Formula	Symmetry	Method	Remark	Result
PtSiS	Pca2₁, no. 29	r2SCAN	-	electronic permittivity by r2SCAN 13.48
Mg2Nb3F15	P2/m	r2SCAN	the magnetic order is undecided	magnetic moment 0.20 μB per atom
Ti₆PtGe	Pm3̄, no. 200	r2SCAN	-	density 7.24 g/cm³; energy above competing phases 22 meV/atom; cohesive energy 5.28 eV/atom; states at Fermi level 1.02 per eV per atom
RaZn2As2	I4/mmm	r2SCAN	-	theoretical band gap 0.16 eV